Computed values

[HSE06 hybrid DFT] Hf3RhCu2Al3 in P31m, Al_Cu⁰ center, calculated in a cell of 54 atoms: density of states within about 0.4 eV of the Fermi level = 0.436 states/eV per atom
[HSE06 hybrid DFT] SrCaSi4 in I-4m2, (100) surface, 4.3 Å film (remark: doubtful: it includes the strain energy of another functional's geometry): surface energy = 0.88 J/m²
[HSE06 hybrid DFT] Ba2SeTe in Pmmn, (010) surface, 16.9 Å film: electron affinity = 2.26 eV
[HSEsol] SrCa2YSe4 in P2/m: density of states within about 0.4 eV of the Fermi level = 0.243 states/eV per atom
[DFT (PBEsol)] Ru4Ir4Co, (100) film, about 8 Å thick (on the ordered crystal's own axes), with Rh for the outermost Ir: mean distance to the nearest neighbour = 2.540 Å, height between the outermost atoms = 6.428 Å, distance from a replaced site to the nearest atom of the rest of the film = 2.530 Å
[MS1] Ba2SrRu3O9 in R-3m (remark: doubtful: it includes the strain energy of another functional's geometry): energy of mixing from BaRuO3 and SrRuO3 in the R-3m structure = 3.206 meV/atom
[SevenNet-0 (machine-learned potential)] BeZn2Te3 in Imm2: volume = 27.2 Å³ per atom
[r2SCAN meta-GGA] Pb2TaRuO6 in R-3, (11-20) surface, 11.3 Å film: ionization energy = 4.64 eV
[HSE06 hybrid DFT] Rb2NiSb2 (100) in Cmcm, 11.0-Å-thick slab (remark: doubtful: it includes the strain energy of another functional's geometry): surface energy = 0.28 J/m²
[PBEsol+DMFT] Rb2NaMnF6, (100)-cut slab, thickness ≈ 12 Å, Cl substituted for the outermost F: largest lasting moment of a d shell in the paramagnet = 4.097 μB, largest instantaneous moment of a d shell = 4.179 μB
[r2SCAN meta-GGA] MgCd4O5, (001) film, about 9 Å thick: electron affinity = 4.15 eV
[PET-OMat-S+D3(BJ) (machine-learned potential)] Mg2ZnCd2HgTe6 in Cm: bulk modulus = 40 GPa